With r2SCAN+rVV10, we obtain for a wurtzite-structured Ga<sub>0.67</sub>Sc<sub>0.33</sub>N(0001) thin film with zirconium-terminated ZrB<sub>2</sub>(0001) top and bottom electrodes shorted together (8 cation planes thick, ordered alloy with zigzag chains of the rarer cation, AlB2-type ZrB2 strained to fit the film, single domain, at the interface that the polarization points away from) (remark: not checked against measurements; an interface reacted) an areal density of Sc(film)–Zr(electrode) contacts of 10.6 per nm², a min. contact length (film Sc to electrode Zr) of 3.10 Å and an average Sc(film)–Zr(electrode) contact distance of 3.11 Å.